Simulation summary

CuZnS2 in P-4m2, +2% biaxial strain in the (110) plane, other dimensions held; PBE; ⟨dNN⟩: 2.328 Å; shortest Cu–neighbor distance in the first coordination shell: 2.315 Å; first-shell Cu bond distance (max.): 2.315 Å
NaGaSeTe in P-6m2, hexagonal, cell parameters taken from InGaSeTe; r²SCAN+D3(BJ); ⟨dNN⟩: 2.624 Å; mean Na-site bond distance (CN = 4): 2.908 Å
Y3AlO6 in Cm, monoclinic, strained +0.75% in shear between [100] and [010]; PBE; ⟨dNN⟩: 2.063 Å; shortest Al–neighbor distance in the first coordination shell: 1.742 Å; first-shell Al bond distance (max.): 1.910 Å
MnZnS2 in P-3m1, trigonal, cell parameters taken from MnZnSe2; PBEsol; ⟨dNN⟩: 2.645 Å; mean S-site bond distance (CN = 6): 2.653 Å